We ran HSE on ordered ZnSe0.8S0.2(11-20) [R3m] (top layer Zn5Se4S, then Zn5Se4S, from the bulk band edges) and found that its EA is 3.83 eV.
When the (100) surface of CdZnGe2P4 [I-4] (ending in 2 P over CdZnGe2, from the bulk band edges) is calculated with HSE, the EA is 3.72 eV.
When boron subphosphide(10-11) [R-3m] (top layer P, then B, from the bulk band edges) is calculated with r²SCAN, the EA is 4.13 eV.
When F6RhZn(0001) [R-3] (top layer Zn, then 3 F, from the bulk band edges) is calculated with HSE, the EA is 8.78 eV.
When AgAlSSe(011) [I212121] (top layer S, then Al, from the bulk band edges) is calculated with HSE, the EA is 4.06 eV.
When C10H12CdN4O4(01-1) [P-1] (top layer H, then H (out of CONH), C, H, CO (out of C3O), O (out of CONH), H, Cd and N, from the bulk band edges) is calculated with r²SCAN+rVV10, the EA is 1.78 eV.
Measurements on ZnSe (F-43m) find an electron affinity of 3.9 eV. When 6H-zinc(II) selenide(11-20) [P63mc] (top layer ZnSe, then ZnSe, from the bulk band edges) is calculated with HSE, the EA is 3.86 eV.
When Ba4Cu2O7(001) [P21/c] (top layer O, then Ba, O and Cu, from the bulk band edges) is calculated with r²SCAN, the EA is 3.12 eV.